Computed values

Formula & Space group & Functional & Result \\
\hline
F7 Pb1 Sb1 & P-1 & r2SCAN+rVV10 & electron density-of-states effective mass 1.3 m0; effective density of states in the conduction band at 300 K 3.6e+19 cm^-3; spacing of the two lowest CBs 0.50 eV; effective mass of holes 5.1 m0; valence-band density-of-states effective mass 4.8 m0; effective valence band density of states (300 K) 2.6e+20 cm^-3 \\
Au1 C2 V4 Zn1 & P-6m2 & r2SCAN & nearest-neighbour V–C distance 2.00 Å; nearest-neighbour V–Zn distance 2.74 Å; nearest-neighbour V–Au distance 2.82 Å \\
strontium acetylide & C2/m & r2SCAN shifted to the HSE06 gap & long-wavelength refractive index 1.85; clamped-ion dielectric permittivity ε(∞) 3.43; n at 589 nm 1.90; birefringence in the long-wavelength limit 0.147; birefringence value (Δn) at λ = 589 nm 0.167; Abbe's number 26 \\
MoFe4 & I4/mmm & r2SCAN & closest Fe–Fe contact distance 2.48 Å; nearest-neighbour Mo–Fe distance 2.59 Å \\
Am3 Cr4 La1 O12 & Pm & r2SCAN+U & energy separation between the spin-up and spin-down valence band maxima 0.98 eV; energy of the other spin channel's band edge above the conduction band minimum 1.60 eV \\
NbFe4Ag & F-43m & r2SCAN & net magnetization 1.39 μB/atom \\
Bi4 O19 Ru6 & P1 & HSE06 & computed bandgap energy 0.92 eV \\
Ac1 Ag1 Mg1 P2 & P3m1 & r2SCAN & splitting of the top two valence bands 0.00 eV \\
Ce1 Mg1 S3 Tl1 & Pnma & r2SCAN+rVV10 & nearest-neighbour Mg–S distance 2.40 Å; nearest-neighbour Ce–S distance 2.88 Å; nearest-neighbour Tl–S distance 3.02 Å \\
Y2PdPt & P4/mmm & r2SCAN & Im ε_inter at ħω = 3 eV 5.0; Im ε_inter at ħω = 5 eV 15 \\
Au1 Cu1 La2 & P21/m & r2SCAN & L* value 81; CIELAB a* (+ red, − green) 1; b* value 17; CIELAB chroma C* 17 \\
BiCrSnO6 & P42nm & r2SCAN+U & largest spin magnetic moment in an atom-centered sphere 2.42 μB; energy of the most stable non-altermagnetic spin configuration with respect to the most stable altermagnetic one -0.6 meV per magnetic atom \\
Ru2VGa & Fm-3m & r2SCAN & compression modulus 261 GPa \\
NH4H2PO2 & Cmme & r2SCAN+rVV10 & electron density-of-states effective mass 1.4 m0; effective density of states in the conduction band at 300 K 4.3e+19 cm^-3; spacing of the two lowest CBs 0.62 eV; effective mass of holes 2.4 m0; valence-band density-of-states effective mass 3.8 m0; effective valence band density of states (300 K) 1.9e+20 cm^-3 \\
Cs2 F1 Rb1 Se1 & P4/mmm & r2SCAN+rVV10 & energy above the ground-state hull 27 meV atom⁻¹; E_coh per atom 3.13 eV atom⁻¹; mass per unit volume 4.37 g cm⁻³ \\
B2 Fe3 Ni1 & Fmm2 & r2SCAN & compression modulus 248 GPa \\